Formula	Symmetry	System	Functional	Remark	Result
reaction CH$_{3}$CH$_{2}$I* → CH$_{3}$CHI* + H* on Ru(0001) precovered with 2.9 TMM per nm²	-	1.02 nm² cell, tmm: trimethylenemethane	harmonic transition-state theory on rev-vdW-DF2	this method missed its lab check on clean surfaces' barriers; further bonds break past the saddle	log₁₀ of the forward rate constant k$_{f}$ (s⁻¹) at 200 °C -1.5; log₁₀ of the forward rate constant k$_{f}$ (s⁻¹) at 300 °C 0.8; log₁₀ of the forward rate constant k$_{f}$ (s⁻¹) at 400 °C 2.4; log10 of the backward rate constant in site⁻¹ s⁻¹ at 300 °C and unit coverages 4.4; log10 of the reactive uptake coefficient at 300 °C, excluding site blocking by the layer -12.7
amorphous In-Ga oxide (In:Ga = 1:2)	-	O atom (bonded to 2 Ga; to 3 Ga without the defect; 2.77 Å from the defect) at an O vacancy with one H 3.4 Å away (charge +1; as H on metal; the missing O was bonded to 1 In and 3 Ga; the metals nearest to the vacant site are Ga at 1.8 Å, Ga at 2.0 Å, Ga at 2.2 Å, In at 2.7 Å and Ga at 3.3 Å)	HSE06 on r2SCAN geometries	such values missed their lab check; a learned potential made the glass	¹⁷O quadrupole coupling constant (C_Q) 4.54 MHz
carbon (C)	Fd-3m, cubic	Si–N defect pair (Si$_{C}$–N$_{C}$), charge 0, spin 1/2, about Cs symmetry, nucleus: C with 4 C at 1.53 to 1.55 Å, 2.35 Å from the atom with the most spin	PBEsol on HSE06 geometries	-	A$_{iso}$(¹³C) 24.9 MHz; ¹³C anisotropic hyperfine parameter b (A∥ = a + 2b) 2.02 MHz; spin density integrated over the atom's Voronoi cell 0.021 electrons
Ta3N5	Cmcm	Se on N's site, on the 8f site with 3 Ta neighbours at a mean 2.01 Å	r2SCAN	-	Bader charge on Se for defect charge state q = +5 0.63 e; Bader charge on Se for defect charge state q = +3 -0.15 e; Bader charge on Se for defect charge state q = +1 -0.88 e
fluorinated (0001)-oriented alpha-phase Al$_{2}$O$_{3}$, fluorine areal density 15.3×10¹⁴ cm⁻²	-	top Al atom (originally bonded to 3 O and 3 F) carrying 3 NH2 (the surface has 3 F fewer), 1.37 nm² cell	r2SCAN+rVV10	-	Bader net atomic charge (NAC) of Al 2.56 e; net Bader charge of all ligands -2.42 e; distance the Al atom is displaced outwards 0.16 Å; shortest aluminum–surface bond length 2.00 Å; number of remaining Al–surface bonds 3
a-InGaZnO$_{4}$ obtained at a quenching rate of 3 K ps⁻¹	-	Ga atom (bonded to 4 O at 1.80 to 1.89 Å), defect-free, quenched sample 6	r2SCAN with semicore states	such values missed their lab check; a learned potential made the glass	quadrupole interaction constant C_Q of the ⁷¹Ga nucleus 24.0 MHz
hydroxylated m-HfO$_{2}$(-111) with 2.3 terminal OH, 2.3 bridging OH and 2.3 H$_{2}$O per nm²	-	Hf atom (bonded to 4 Cl, and to 2 O of the surface) of intact adsorbed HfCl4, coverage 0.76 per nm²	r2SCAN ΔSCF on r2SCAN+rVV10 geometries	not checked against measurements; a bond of the surface opens; less sure for a transition metal in a compound	Hf 4f7/2 chemical shift referenced to the hafnium atom bonded to 4 Cl in the free HfCl$_{4}$ molecule -2.31 eV; initial-state component of the Hf 4f7/2 binding energy shift with respect to Hf coordinated by 4 Cl atoms in gaseous HfCl$_{4}$ -1.12 eV; screening contribution to the Hf 4f7/2 binding energy shift with respect to Hf bound to 4 Cl atoms in gaseous HfCl$_{4}$ -1.19 eV
amorphous In-Ga oxide (In:Ga = 2:1)	-	H atom (of a hydroxyl; nearest O at 0.981 and 1.80 Å; its O has In at 2.09 Å (which has 5 O), In at 2.12 Å (6 O)) at an O vacancy holding two H (charge +2; as one H on metal and a hydroxyl; the missing O was bonded to 2 In and 2 Ga; nearest metals Ga at 1.9 Å, In at 2.2 Å, In at 2.3 Å, Ga at 3.3 Å and Ga at 3.5 Å)	LAK on r2SCAN geometries	such values missed their lab check, which had only other elements; a learned potential made the glass	²H C_Q 0.241 MHz; EFG tensor asymmetry 0.07